crystal	symmetry	case	method	remark	result
(100)-oriented LaYBC$_2$ surface	I4mm, no. 107	5.6 Å film	WC	-	average DOS within approximately ±0.2 eV of the Fermi level 0.663 states/eV per atom
Ag$_2$In$_2$Se$_3$Te	C2, no. 5	substitutional As impurity at the Te site, 1 in 4	DFT-r2SCAN	-	a-axis lattice constant 13.52 Å; unit-cell parameter b 6.160 Å; cell parameter along the c axis 6.227 Å; ⟨d⟩ from the doped site to its 4 NNs 2.576 Å; volumetric strain based on volume per atom -1.529 %
(110)-oriented V$_2$Ir$_3$Al surface	P4/mmm, no. 123	5.9 Å film	HSEsol+SOC	-	work function φ 5.00 eV
(100)-oriented Ti$_2$RhSi$_2$ surface	P4/mbm, no. 127	6.1 Å film	vdW-DF3-opt1	-	theoretical band gap 0.00 eV
HgAlBSnO6	R3	-	DFT-PBEsol	-	bulk modulus B$_0$ 75 GPa
TaSn2S6	C2/m	-	r2SCAN+D3(BJ)	-	average DOS within approximately ±0.2 eV of the Fermi level 0.176 states/eV per atom
Hf3NbCN2	Imm2	neutral Nb vacancy, 35-atom cell, from the pure elements	r2SCAN-L	doubtful: it includes the strain energy of another functional's geometry	defect formation enthalpy ΔH$_f$ 3.23 eV
Pt3NiAl4	P4/mmm	neutral Pt vacancy (14-fold site), 32-atom cell, from the pure elements	r2SCAN-L	doubtful: it includes the strain energy of another functional's geometry	defect formation enthalpy ΔH$_f$ 0.96 eV
Ta$_5$Rh	P4/mmm, no. 123	-	r2SCAN+rVV10	-	average DOS within approximately ±0.4 eV of the Fermi level 0.770 states/eV per atom
Sc$_2$Pd$_3$Al	P-3m1, no. 164	neutral Al-on-Pd antisite (next to 1 Al, 6 Pd and 7 Sc), 48-atom cell, from the pure elements	MACE-MPA-0 (machine-learned potential)	-	defect formation enthalpy ΔH$_f$ 1.07 eV
Y$_3$SeS$_2$	P-3m1, no. 164	-	HSE12	-	average DOS within approximately ±0.4 eV of the Fermi level 0.405 states/eV per atom
(110)-oriented PdNi$_2$Zn$_3$ surface	P4/mmm, no. 123	5.9 Å film	DFT-HSE06	doubtful: it includes the strain energy of another functional's geometry	surface formation energy 1.49 J/m^2
CrPO$_5$	-	substitutional S impurity at the P site in a sheet, 1 in 4	DFT-PBEsol	-	work function φ 5.63 eV
FeCoSi	P-62m, no. 189	-	DFT-r2SCAN	-	average DOS within approximately ±0.2 eV of the Fermi level 0.377 states/eV per atom; spin polarisation near the Fermi level -51.03 %; shear modulus (VRH average) 101.3 GPa; Young's modulus E in the Hill approximation 260.8 GPa; elastic stiffness c11 334.2 GPa; elastic stiffness c12 127.3 GPa
Ba$_2$WO$_3$F$_4$	Cc, no. 9	substitutional Br impurity at the O site (site 3 of 3), 1 in 12	optB88-vdW	doubtful: it includes the strain energy of another functional's geometry	substitutional energy 5.30 eV
Al$_7$As$_3$Sb$_4$	R3m, no. 160	neutral Sb-on-As antisite (site 3 of 3), 42-atom cell, from the pure elements	MACE-MPA-0 (machine-learned potential)	-	defect formation enthalpy ΔH$_f$ 0.56 eV